## Ra2GdMoO6 (space group I4/mmm, tetragonal)
r2SCAN+U results
spacing between the uppermost valence band and the next one of like spin: 1.47 eV

## Li2CeAlH8 (space group P-1, triclinic)
r2SCAN results
spacing between the uppermost valence band and the next one of like spin: 0.97 eV
splitting between the highest spin-up and highest spin-down valence states: 0.99 eV

## Ga2PaCl8 (space group C2/m, monoclinic)
r2SCAN+rVV10 results
spacing between the uppermost valence band and the next one of like spin: 2.12 eV
splitting between the highest spin-up and highest spin-down valence states: 2.12 eV

## MoPO4 (space group Cmcm, orthorhombic)
r2SCAN+U results
spacing between the uppermost valence band and the next one of like spin: 0.00 eV

## Rb2KMn2F7 (space group I4/mmm, tetragonal)
r2SCAN+U results
spacing between the uppermost valence band and the next one of like spin: 0.00 eV

## BiFeIn2O6 (space group R3, rhombohedral)
r2SCAN+U results
spacing between the uppermost valence band and the next one of like spin: 0.10 eV

## ZnMnO3 (space group Pnma, orthorhombic)
r2SCAN+U results
spacing between the uppermost valence band and the next one of like spin: 0.04 eV

## LaGdZn2Sb2O2 (space group P4mm)
r2SCAN results
spacing between the uppermost valence band and the next one of like spin: 0.00 eV

## Li2BaTcCl8 (space group P-1, triclinic)
r2SCAN+rVV10 results
spacing between the uppermost valence band and the next one of like spin: 0.23 eV

## RbBe2UCl8 (space group R-3, rhombohedral)
r2SCAN+U results
spacing between the uppermost valence band and the next one of like spin: 0.00 eV
splitting between the highest spin-up and highest spin-down valence states: 1.86 eV

## Ba2MgMo4O10(SeO3)4 (space group P1, triclinic)
r2SCAN+U results
spacing between the uppermost valence band and the next one of like spin: 0.20 eV
splitting between the highest spin-up and highest spin-down valence states: 1.77 eV

## LiBiMnF6 (space group P-31c)
r2SCAN+U results
spacing between the uppermost valence band and the next one of like spin: 0.11 eV

## Li2NpSn3Se6 (space group C2/m)
r2SCAN+rVV10 results
spacing between the uppermost valence band and the next one of like spin: 0.13 eV

## ZnCo2Cl6 (space group C2/c)
r2SCAN+U+rVV10 results
spacing between the uppermost valence band and the next one of like spin: 0.03 eV

## Tl2VF5 (space group C2/c)
r2SCAN+U results
spacing between the uppermost valence band and the next one of like spin: 0.00 eV

## Ag2PdAuBr6 (space group P1, triclinic)
r2SCAN+rVV10 results
spacing between the uppermost valence band and the next one of like spin: 0.31 eV

## AgCoF5 (space group C2/m, monoclinic)
r2SCAN+U results
spacing between the uppermost valence band and the next one of like spin: 0.45 eV

## K3Ca2UTe6 (space group C2/m, monoclinic)
r2SCAN+rVV10 results
spacing between the uppermost valence band and the next one of like spin: 0.00 eV

## PbMnCl5 (space group C2/c)
r2SCAN+U+rVV10 results
spacing between the uppermost valence band and the next one of like spin: 0.19 eV

## TlFeNpO6 (space group P-31c, trigonal)
r2SCAN results
spacing between the uppermost valence band and the next one of like spin: 0.00 eV

## UIBr6 (space group C2/m, monoclinic)
r2SCAN+rVV10 results
spacing between the uppermost valence band and the next one of like spin: 0.06 eV
splitting between the highest spin-up and highest spin-down valence states: 0.11 eV

## KRhF5 (space group Imma, orthorhombic)
r2SCAN results
spacing between the uppermost valence band and the next one of like spin: 0.07 eV

## Cu2MnF8 (space group I-42m, tetragonal)
r2SCAN+U results
spacing between the uppermost valence band and the next one of like spin: 0.65 eV

## KAgScBr6 (space group C2)
r2SCAN+rVV10 results
spacing between the uppermost valence band and the next one of like spin: 0.17 eV

## K4CeAc3S8 (space group R-3m, rhombohedral)
r2SCAN+rVV10 results
spacing between the uppermost valence band and the next one of like spin: 1.96 eV
splitting between the highest spin-up and highest spin-down valence states: 1.95 eV

## SrRu2O6 (space group P63/mcm, hexagonal)
r2SCAN results
spacing between the uppermost valence band and the next one of like spin: 0.00 eV

## Ag2CuPdBr6 (space group P1, triclinic)
r2SCAN+rVV10 results
spacing between the uppermost valence band and the next one of like spin: 0.03 eV

## Li2NiCo(PO4)2 (space group P21/m)
r2SCAN+U results
spacing between the uppermost valence band and the next one of like spin: 0.40 eV

## LaTi11O20 (space group P-1, triclinic)
r2SCAN+U results
spacing between the uppermost valence band and the next one of like spin: 0.00 eV

## Sr4MnTiO8 (space group Cmmm, orthorhombic)
r2SCAN+U results
spacing between the uppermost valence band and the next one of like spin: 0.05 eV

## Tl2UPuSe4 (space group P2/m, monoclinic)
r2SCAN+rVV10 results
spacing between the uppermost valence band and the next one of like spin: 0.06 eV

## GdTmCu2O4 (space group P-3m1, trigonal)
r2SCAN results
spacing between the uppermost valence band and the next one of like spin: 0.00 eV